1. AsS (Pbcn), interstitial Cu: r²SCAN+rVV10, against HSE06's band edges position of the defect's donor level below E<sub>CBM</sub> 0.37 eV, depth ΔE of the deepest defect level from the closer of E<sub>c</sub> and E<sub>v</sub> 0.37 eV
2. alacranite (As<sub>8</sub>S<sub>9</sub>), Co<sub>i</sub>: r²SCAN+rVV10, against HSE06's band edges position of the defect's donor level below E<sub>CBM</sub> 1.34 eV, acceptor ionization energy ΔE<sub>A</sub> from the valence band edge 1.88 eV, depth ΔE of the deepest defect level from the closer of E<sub>c</sub> and E<sub>v</sub> 1.06 eV
3. B4C (Cm), Be on B's site: r²SCAN, against HSE06's band edges position of the defect's donor level below E<sub>CBM</sub> 2.51 eV, depth ΔE of the deepest defect level from the closer of E<sub>c</sub> and E<sub>v</sub> 1.73 eV, acceptor transition level of the dopant relative to the valence-band maximum 2.07 eV
4. Zn2SiO4 (I-42d), Sb on Si's site: r²SCAN, against HSE06's band edges position of the defect's donor level below E<sub>CBM</sub> 1.10 eV, acceptor ionization energy ΔE<sub>A</sub> from the valence band edge 3.80 eV, depth ΔE of the deepest defect level from the closer of E<sub>c</sub> and E<sub>v</sub> 1.10 eV
5. ordered ZnSe<sub>0.25</sub>S<sub>0.75</sub> (R3m, #160), H<sub>i</sub>: r²SCAN, against HSE06's band edges position of the defect's donor level below E<sub>CBM</sub> 1.09 eV, depth ΔE of the deepest defect level from the closer of E<sub>c</sub> and E<sub>v</sub> 1.09 eV, acceptor ionization energy ΔE<sub>A</sub> from the valence band edge 1.63 eV, formation energy of interstitial H⁺ with the Fermi level at the valence band maximum 0.84 eV
6. orthorhombic tin(II) tungstate, Fe<sub>i</sub>: r²SCAN, against HSE06's band edges position of the defect's donor level below E<sub>CBM</sub> 0.40 eV, depth ΔE of the deepest defect level from the closer of E<sub>c</sub> and E<sub>v</sub> 0.76 eV
7. brownmillerite In<sub>2</sub>Sr<sub>2</sub>O<sub>5</sub> (Ima2, #46), Ni<sub>In</sub>: r²SCAN, against HSE06's band edges position of the defect's donor level below E<sub>CBM</sub> 1.79 eV, acceptor ionization energy ΔE<sub>A</sub> from the valence band edge 1.49 eV, depth ΔE of the deepest defect level from the closer of E<sub>c</sub> and E<sub>v</sub> 0.81 eV, peak emission energy E<sub>em</sub> of the defect 0.80 eV, defect capture barrier E<sub>b</sub> (classical) 0.23 eV
8. ZnCu<sub>2</sub>GeTe<sub>3</sub>S (Cm, #8), Mg<sub>i</sub>: r²SCAN+rVV10, against HSE06's band edges position of the defect's donor level below E<sub>CBM</sub> 0.10 eV, depth ΔE of the deepest defect level from the closer of E<sub>c</sub> and E<sub>v</sub> 0.24 eV